First-principles data

Calculations on the gas-phase dissociative ionization e⁻ + nPrCHO → CH3CH2CH2CO⁺ + H + 2 e⁻ (parent molecule: butanal) with r²SCAN-D4//ωB97X-D3(BJ) yield a thermodynamic energy threshold E_thr at 0 K of 10.32 eV.